DFT results

crystal & symmetry & theory & result \\
\hline
RaPb2O2Te & P21/m & r2SCAN+rVV10 shifted to the HSE06 gap & refractive index n (λ → ∞) 2.62; electronic dielectric constant 6.84; index of refraction at 589 nm 2.96; birefringence in the long-wavelength limit 0.212; birefringence at 589 nm 0.418; direct absorption edge (α = 1 μm⁻¹) 2.43 eV \\
Ba$_3$Y$_2$WO$_9$ & P$\bar{3}$m1 & DFT (r2SCAN) & density of states effective mass for electrons 1.8 m_0; 300 K effective density of conduction-band states N$_C$ 6.2e+19 per cm³; energy offset of the second conduction band from the first 0.10 eV; hole effective mass 2.1 m_0; effective hole mass for density of states calculations 2.4 m_0; hole effective density of states (Nv) at 300 K 9.2e+19 per cm³ \\
Na2TlPuBr8 & P2/m & r2SCAN+U & Pu-projected spin moment magnitude from a calculation with spin-orbit coupling 4.62 Bohr magnetons \\
BaMn2F6 & P-31m & hybrid DFT (HSE06) & calculated E$_g$ (direct) 4.79 eV \\
MgIr$_3$Si$_7$ & R$\bar{3}$c & DFT (r2SCAN) & plasma frequency 2.78 eV; RMS Fermi velocity 4.05 ×10⁵ m/s; ρ$_{0λ}$ product 27.5 ×10⁻¹⁶ Ω m²; plasma frequency along the direction where it is lowest 2.78 eV; maximum plasma energy ħω_p 2.79 eV; resistivity–mean free path product along the best axis 26.9 ×10⁻¹⁶ Ω m² \\
PtPS & Pbcn & r2SCAN+rVV10 & formation energy -0.61 eV atom⁻¹ \\
KBiHg$_2$F$_8$ & Pmmm & DFT (r2SCAN) & absolute value of the nuclear quadrupole coupling constant of bismuth 160 MHz; frequency of the uppermost Bi NQR line 26.3 MHz \\
AgSb$_3$ & R$\bar{3}$m & r2SCAN+rVV10 & atomic volume 25.9 Å^3/atom \\
Sr3YPd8 & R3m & DFT (r2SCAN) & strontium 4d density of states at the Fermi energy per eV per strontium atom 0.39; yttrium 4d density of states at the Fermi energy per eV per yttrium atom 0.78; palladium 4d density of states at the Fermi energy per eV per palladium atom 0.30 \\
CeYH$_2$I$_4$ & P$\bar{6}$m2 & r2SCAN+rVV10 & Ce-projected spin moment magnitude from a calculation with spin-orbit coupling 0.92 Bohr magnetons; total spin moment M$_{spin}$ with spin–orbit coupling (SOC) 0.99 μB per formula unit \\
Ti$_2$Ta$_2$Mo & C2/m & DFT (r2SCAN) & plasma frequency 4.73 eV; RMS Fermi velocity 3.68 ×10⁵ m/s; ρ$_{0λ}$ product 8.60 ×10⁻¹⁶ Ω m²; plasma frequency along the direction where it is lowest 3.84 eV; maximum plasma energy ħω_p 5.93 eV; resistivity–mean free path product along the best axis 5.36 ×10⁻¹⁶ Ω m² \\
ZrNb$_2$ & P6$_3$/mmc & DFT (r2SCAN) & real permittivity ε′ at 633 nm -2.6; ε$_2$ at 633 nm 32 \\